Within ωB97M-V//r2SCAN+rVV10, the reaction [C4H8O]H* + Ru(EtCp)2 → [C4H8O]Ru(EtCp)* + EtCpH (Ru(EtCp)2 = bis(ethylcyclopentadienyl)ruthenium) at a full inhibitor layer of butanal (bound by butanal + H* → C4H9O*; 3.0 per nm²) on hydroxylated m-ZrO2(-111) with 4.5 bridging OH/nm² (1.33 nm² supercell) (remark: not checked against measurements; from a constrained structure, not a true saddle) is found to have a TS energy relative to separated reactants of 1.51 eV and an activation barrier from the adsorbed state of 2.36 eV.
An O atom (of a hydroxyl; neighbours Zn at 2.04 Å (which has 4 O), Zn at 2.11 Å (4 O), In at 2.30 Å (5 O); H at 0.991 Å; 0.99 Å from the defect) at an O vacancy holding two H (charge +2; as one H on metal and a hydroxyl; the missing O was bonded to 2 In and 1 Zn; nearest metals In at 2.0 Å, In at 2.1 Å, Zn at 2.3 Å, In at 3.2 Å and Zn at 3.3 Å) in amorphous In-Ga-Zn-O (In:Ga:Zn = 5:1:3) was studied in r2SCAN (remark: not checked against measurements; a learned potential made the glass; without the cell's charged background, about 0.2 eV higher per unit of positive charge; with the core hole its sign may differ), where its initial-state O 1s core-level shift (CLS) from the mean O binding energy in the defect-free film equals 0.81 eV and its initial-state O 1s core-level shift (CLS) from the same atom's binding energy in the pristine structure equals 1.21 eV.